Within HSE06 with spin-orbit coupling where it matters, over all directions, BaSi2-type barium digermanide is found to have a conduction-band effective mass of 0.46 mₑ.
Within PBEsol, TiGaSi in Cmcm is found to have a bulk elastic modulus of 129 GPa.
Within HSE06, rhombohedral SrZr(BO3)2 in R-3, rhombohedral is found to have a calculated minimum vertical gap between the valence and conduction bands of 6.52 eV.
monoclinic BaTh2S5 in P2_1/c, monoclinic was studied in r2SCAN+rVV10, where its r2SCAN-BTE κ_l ∥ a at room temperature equals 2.28 W m-1 K-1, its phonon thermal conductivity along b at room temperature from r²SCAN Boltzmann transport calculations equals 2.39 W m-1 K-1, its phonon thermal conductivity along the c axis at room temperature from r2SCAN Boltzmann transport calculations equals 2.08 W m-1 K-1, its phonon mean-free-path at a normalised accumulated thermal conductivity of 0.5 at room temperature (Peierls–Boltzmann equation, r²SCAN) equals 49.7 nm, its average lattice thermal conductivity κ_L at room temperature without isotope scattering (Boltzmann transport equation, r2SCAN) equals 2.25 W m-1 K-1 and its τ_4ph⁻¹/τ_tot⁻¹ for heat-carrying modes (r2SCAN-BTE, T = 300 K) equals 4.6 %.
A (0001)-oriented surface of rhombohedral ZnIn2SnO6 in R3, rhombohedral was studied in r2SCAN+rVV10 (remark: may be polar), where its specific surface energy equals 1.38 J/m².
KUO3 in Pm-3m (temperature: 300) was studied in HSE06 (remark: without scattering by spins), where its HSE06 BTE lattice thermal conductivity κ_L in the best-conducting direction at room temperature equals 6.55 W m-1 K-1, its directionally averaged lattice thermal conductivity κ_L of the isotopically pure crystal at room temperature from the HSE06 phonon BTE equals 6.56 W m-1 K-1, its a-axis lattice thermal conductivity at room temperature (BTE, HSE06) equals 6.55 W m-1 K-1, its lattice contribution to the thermal conductivity along b at room temperature (Boltzmann transport, HSE06 hybrid functional) equals 6.55 W m-1 K-1 and its κ_L,c (300 K, BTE, HSE06) equals 6.55 W m-1 K-1.
Within r2SCAN with independent particles and HSE06's gap, where absorption reaches 1 per μm, triclinic Mg3Ru2O9 in P-1, triclinic is found to have an E(α = 1 μm⁻¹) of 1.71 eV.
tetragonal CaLaSi4 in I-4m2, tetragonal was studied in r2SCAN, where its net magnetic moment μ equals 0.00 μB per atom.
monoclinic BaMn2Fe4O11 in Cc, monoclinic was studied in r2SCAN+U, where its net magnetic moment μ equals 0.33 μB per atom.
Within HSE06, rhombohedral K4ZnBi2 in R-3m, rhombohedral is found to have a calculated minimum vertical gap between the valence and conduction bands of 1.03 eV.
monoclinic phosphorus pentaselenide (P2Se5) in P2_1/c, monoclinic was studied in HSE06, where its n-type Fermi surface complexity factor N_v*K* from HSE06 equals 2.2, its HSE06 electron effective mass along the lightest direction equals 0.95 mₑ, its maximum eigenvalue of the electron effective mass tensor at the HSE06 level equals 3.73 mₑ, its minimum vertical separation between the two lowest conduction bands near the CBM (HSE06) equals 0.00 eV, its assured HSE06 conduction-band complexity factor equals 2.2 and its assured HSE06 electron DOS effective mass equals 3.01 mₑ.
Within r2SCAN, Y2InGe2 in P4/mbm is found to have a net magnetic moment μ of 0.00 μB per atom.
monoclinic LiCrBr4 in P2/c, monoclinic (temperature: 300) was studied in Boltzmann equation in r2SCAN+rVV10 (remark: without scattering by spins), where its direction-averaged lattice thermal conductivity κ_L at room temperature from dispersion-corrected r2SCAN equals 2.15 W m-1 K-1, its lowest directional κ_L at room temperature (r2SCAN, phonon BTE) equals 0.71 W m-1 K-1 and its ratio of maximum to minimum directional lattice thermal conductivity at room temperature from the Boltzmann transport equation with the r2SCAN functional equals 5.13.
trigonal MgZnTeSe in P3m1, trigonal was studied in HSE06, where its calculated E_gap equals 2.54 eV.
Within phonons alone in PBEsol, at 300 K, cubic Sc3GaO in Pm-3m, cubic is found to have an electron MFP at room temperature of 5.6 nm.
Within r2SCAN+rVV10, triclinic HgVO3 in P-1, triclinic is found to have a theoretical density of 7.09 g/cm^3, a ΔE vs. competing phases of -22 meV/atom and an atomization energy per atom of 4.76 eV/atom.
cubic MgCd3Se4 in P-43m, cubic (temperature: 300, mass of: Se, mass: 135.8) was studied in Boltzmann equation in r2SCAN+rVV10, with Se's mass set to 135.8, where its average lattice thermal conductivity at room temperature (BTE, r2SCAN) with the atomic mass of one element changed equals 4.69 W m-1 K-1, its r2SCAN Boltzmann-transport lattice thermal conductivity κ_l along the best-conducting direction at room temperature after mass substitution on one element equals 4.69 W m-1 K-1, its minimum over directions of the lattice thermal conductivity κ_l at room temperature from r2SCAN Boltzmann transport with mass substitution on one element equals 4.69 W m-1 K-1, its ratio of κ_ph along the most conductive direction to that along the least conductive at room temperature with one element assigned a different mass (Boltzmann transport, r²SCAN meta-GGA) equals 1.00, its orientationally averaged lattice thermal conductivity κ_l at room temperature with monoisotopic elements and mass substitution on one species (Peierls–Boltzmann equation, r2SCAN) equals 4.77 W m-1 K-1 and its mean relative phonon linewidth at room temperature (BTE, r2SCAN, one element's mass changed) equals 1.60 %.
Within r2SCAN+U+rVV10, Ca2MgCl6 in C2/m is found to have a volume of 25.7 Å3/atom.
A (110)-oriented surface of tetragonal MnFeCo2 in P4/mmm, tetragonal was studied in r2SCAN, where its specific surface energy equals 2.55 J/m².
Within r2SCAN+rVV10, Tl2CdSnTe4 in I-42m is found to have a bulk elastic modulus of 27 GPa.
A (210)-oriented surface of cubic Ta3Nb in Fm-3m, cubic was studied in r2SCAN+rVV10, where its specific surface energy equals 2.95 J/m².
Within r2SCAN, triclinic aluminum vanadate (AlVO4) in P-1, triclinic is found to have a net magnetic moment μ of 0.00 μB per atom.
Within r2SCAN, orthorhombic RbCu2TaTe4 in Ama2, orthorhombic is found to have a bulk elastic modulus of 19 GPa.
Within r2SCAN+rVV10, monoclinic Mn5C2 in C2/c, monoclinic is found to have a spectral width of the hyperbolic region of 0.00 eV, a CIE 1976 a,b chroma of 4, a lightness L* of 77, an a* (+ red, − green) of 0.00, a CIELAB b* of 4 and a smallest principal value of ħω_p of 1.69 eV.